the reaction Si3H8* → SiH3SiHSiH3* + H* on Si-terminated TaSi2(10-12) precovered with 7.9 CH3 per nm² (A = 1.53 nm²) was studied in optB88-vdW//rev-vdW-DF2 (remark: the same calculation in rev-vdW-DF2 missed its lab check on clean surfaces' barriers; the layer has a lower arrangement that the search missed; the saddle has no imaginary mode on a rigid slab; the surface itself rearranges; counts from the reactant's rearranged layer; the top may be too high, as its layer is in a higher form than the reactant's; any barrier to entering the layer is left out; the saddle is mainly another motion than the bond's breaking; further bonds break past the saddle), where its ETS relative to the gas-phase reactant equals 1.32 eV.

Within optB88-vdW//rev-vdW-DF2, the reaction Ni(Me-amd)2* → Ni(CH3NC(CH3)NCH2)(Me-amd)* + H* on Ni/Si-terminated NiSi(111) precovered with 2.6 N(CH3)2 per nm² (1.54 nm² cell, Me-amd: N,N'-dimethylacetamidinate) (remark: the same calculation in rev-vdW-DF2 missed its lab check on clean surfaces' barriers; the surface itself rearranges; the layer rearranges into a higher form than its reference, and a lower one may exist; only an estimate, as no saddle converged) is found to have an ETS relative to the gas-phase reactant of -1.89 eV and a transition-state energy relative to that on the clean surface, both referenced to the gas phase of 1.65 eV.

the reaction SiH3Cl* → SiH2Cl* + H* on Si-terminated CoSi2(111) precovered with 1.8 PF3 per nm² (A = 1.12 nm²) was studied in rev-vdW-DF2 (remark: this method missed its lab check on clean surfaces' barriers; any barrier to entering the layer is left out; the saddle is mainly another motion than the bond's breaking; DFT didn't follow the whole path), where its ETS relative to the gas-phase reactant equals 0.23 eV.

Within RPBE//rev-vdW-DF2, the reaction SiH2I2* → SiHI2* + H* on Si-terminated PtSi(011) (axes b < a < c) precovered with 15.8 Si per nm² (1.58 nm² cell) (remark: the search may have missed a lower arrangement of the layer) is found to have an ETS relative to the gas-phase reactant of 0.84 eV.

Within RPBE//rev-vdW-DF2, the (CH3)3CNH2* → CH3C(CH2)(CH3)NH2* + H* step on an Ru(0001) slab with 1.9 chd per nm² already adsorbed (1.59 nm² cell, chd: 1,3-cyclohexadiene) (remark: any barrier to entering the layer is left out) is found to have an ETS relative to the gas-phase reactant of 1.24 eV.

the reaction Ti(CH3)2Cp2* → Ti(CH2)(CH3)Cp2* + H* on Si-terminated C54-TiSi2(111) precovered with 17.6 Ti per nm² (A = 1.82 nm²) was studied in RPBE//rev-vdW-DF2 (remark: the program warned about an electronic state), where its ETS relative to the gas-phase reactant equals -0.41 eV.

Within optB88-vdW//rev-vdW-DF2, the reaction SiH3N(CH3)2* → N(CH3)2* + SiH3* on Si-terminated tetragonal MoSi2(112) precovered with 8.1 Cl per nm² (1.24 nm² cell) (remark: the same calculation in rev-vdW-DF2 missed its lab check on clean surfaces' barriers; the layer has a lower arrangement that the search missed; the surface itself rearranges; the layer rearranges into a higher form than its reference, and a lower one may exist; may include a further rebuilding of the surface) is found to have an ETS relative to the gas-phase reactant of 2.72 eV.

Within rev-vdW-DF2, Al(CH3)3_ads → Al(CH3)2_ads + CH3_ads on CuAl2(001) (θ phase, Al termination, 6.8 preadsorbed I/nm²) (A = 1.46 nm²) (remark: this method missed its lab check on clean surfaces' barriers; the surface itself rearranges; the layer rearranges into a higher form than its reference, and a lower one may exist; any barrier to entering the layer is left out; only an estimate, as no saddle converged) is found to have an ETS relative to the gas-phase reactant of 0.26 eV.

the decomposition of surface-bound MoO2Br2 to surface-bound MoOBr2 and O on Mo(321) with 7.2 coadsorbed CH3 per nm² (A = 1.11 nm²) was studied in r²SCAN+rVV10//rev-vdW-DF2 (remark: the same calculation in rev-vdW-DF2 missed its lab check on clean surfaces' barriers; the barrier may be too high, as the path starts above the reactants' lowest state; the layer rearranges into a higher form than its reference, and a lower one may exist; the search may have missed a lower arrangement of the layer), where its ETS relative to the gas-phase reactant equals -3.26 eV and its transition-state energy relative to that on the clean surface, both referenced to the gas phase equals 3.70 eV.

the reaction Ni(CO)4* → Ni(CO)3* + CO* on Si-terminated NiSi2(111) precovered with 5.2 CH3 per nm² (1.15 nm² cell) was studied in rev-vdW-DF2 (remark: this method missed its lab check on clean surfaces' barriers; any barrier to entering the layer is left out), where its ETS relative to the gas-phase reactant equals 0.19 eV.

the elementary step NiCl2* → NiCl* + Cl* on NiAl(110) (Al/Ni termination, CH3CH(CH2)CH3 precoverage 3.2 nm⁻²) (A = 0.94 nm²) was studied in optB88-vdW//rev-vdW-DF2 (remark: the same calculation in rev-vdW-DF2 missed its lab check on clean surfaces' barriers; any barrier to entering the layer is left out), where its ETS relative to the gas-phase reactant equals -2.71 eV.

the reaction Rh(acac)(cod)* → Rh(cod)* + acac* on Rh(111) precovered with 2.5 CH3 per nm² (1.57 nm² cell, acac: acetylacetonate, cod: 1,5-cyclooctadiene) was studied in optB88-vdW//rev-vdW-DF2 (remark: the same calculation in rev-vdW-DF2 missed its lab check on clean surfaces' barriers; the layer rearranges into a higher form than its reference, and a lower one may exist; the search may have missed a lower arrangement of the layer; any barrier to entering the layer is left out; DFT didn't follow the whole path), where its ETS relative to the gas-phase reactant equals -2.59 eV.

Within r²SCAN+rVV10//rev-vdW-DF2, the reaction AlH3(N(CH3)3)* → AlH3* + N(CH3)3* on Ir(111) precovered with 2.5 Me-amd per nm² (1.61 nm² cell, Me-amd: N,N'-dimethylacetamidinate) (remark: the same calculation in rev-vdW-DF2 missed its lab check on clean surfaces' barriers; the barrier may be too high, as the path starts above the reactants' lowest state) is found to have an ETS relative to the gas-phase reactant of -2.56 eV.

Within RPBE//rev-vdW-DF2, the reaction Ru(C6H6)(chd)* → Ru(cyclo[CCHCHCHCHCH])(chd)* + H* on Al-terminated RuAl(100) precovered with 6.2 CH3 per nm² (1.61 nm² cell, chd: 1,3-cyclohexadiene) (remark: the barrier may be too high, as the path starts above the reactants' lowest state) is found to have an ETS relative to the gas-phase reactant of 4.13 eV.

Within optB88-vdW//rev-vdW-DF2, the reaction Si2H6* → SiH3SiH2* + H* on Si-terminated MnP-type RhSi(011) (axes b < a < c) precovered with 4.4 PF3 per nm² (A = 1.58 nm²) (remark: the same calculation in rev-vdW-DF2 missed its lab check on clean surfaces' barriers; any barrier to entering the layer is left out) is found to have an ETS relative to the gas-phase reactant of -0.21 eV.

the elementary step SiH2I2* → SiH2I* + I* on the Si-precovered (7.6 per nm²) Si-terminated IrSi(011) surface, axes b < a < c (A = 1.57 nm²) was studied in RPBE//rev-vdW-DF2 (remark: DFT didn't follow the whole path), where its ETS relative to the gas-phase reactant equals 0.50 eV.